Within DFT-PBE, a Pb-for-In substitution (PbIn) (site 2 of 3) in ordered In1.5Al0.5O3 in R3, rhombohedral (1 in every 12 substituted) is found to have a cell parameter a of 5.427 Å, a unit cell dimension c of 14.25 Å, a mean dopant–neighbour distance over the 6 closest atoms of 2.342 Å and a relative change in volume per atom of 1.202 %.
TiNbRu4Al2 in R-3m, rhombohedral was studied in DFT-PBEsol, where its elastic constant C33 equals 384.5 GPa and its elastic constant C44 equals 109.7 GPa.
Within DFT (LDA), the (11-20) surface of NiPt in R-3m (6.7 Å film) is found to have a vacuum work function of 4.8 eV.
Within DFT-r2SCAN, a (11-20) slab of NaNCO in R3m, rhombohedral (slab thickness = 6.9 Å) is found to have a CBM depth below vacuum of 1.3 eV.
Within TASK, SbAsI6 in R3 is found to have a reciprocal of the direction-averaged inverse hole effective mass of 1.066 mₑ.
The (110) surface of half-Heusler ScNiSb in F-43m (8.5 Å film) was studied in DFT-PBEsol, where its CBM depth below vacuum equals 3.8 eV.
A neutral Y-on-Tl antisite in antiperovskite Y3TlC in Pm-3m (40-atom cell) was studied in TPSS, where its calculated HOMO-LUMO gap equals 0.000 eV.
Within DFT-PBE, a (10-10) film of Ru (about 9 Å thick, with Co for the outermost Ru) is found to have a vacuum work function of 4.8 eV.
A (010) slab of ordered Ge0.5Si0.5O2 in Cmmm, orthorhombic (slab thickness = 9.2 Å) was studied in MACE-MPA-0 (machine-learned potential), where its surface energy σ equals 1.1 J/m^2.
Within PET-OMat-S (machine-learned potential), a neutral Se vacancy in Zn4SSeTe2 in Amm2 (32-atom cell, from the pure elements) is found to have a defect formation enthalpy ΔHf of 3.0 eV.
Within HSE06@PBE, a (010) slab of Ge2N2O in Cmc21, orthorhombic (slab thickness = 5.8 Å) is found to have a CBM depth below vacuum of 4.4 eV.
A B-for-N substitution (BN) (site 2 of 2) in Nb4CN3 in Cmmm, orthorhombic (16.7% B substitution) was studied in DFT-PBEsol, where its density of states within about 0.4 eV of the Fermi energy equals 0.411 states/eV per atom.
A (110) slab of c-BN (slab thickness = 6.4 Å) was studied in DFT-HSE06, where its E_vac − E_VBM equals 7.5 eV.
Within DFT-PBEsol, a (110) slab of MnPdNiAl in P4mm, tetragonal (slab thickness = 8.3 Å) is found to have a vacuum work function of 4.7 eV.
Within DFT-PBE, the (010) surface of Ta2NbC3 in Immm (9.0 Å film) is found to have a vacuum work function of 3.5 eV.
A neutral Mg-on-Pt antisite in Li2Mg4PtNi in R-3m (32-atom cell, from the pure elements) was studied in DFT (LDA) (remark: doubtful: it includes the strain energy of another functional's geometry), where its defect formation enthalpy ΔHf equals 2.4 eV.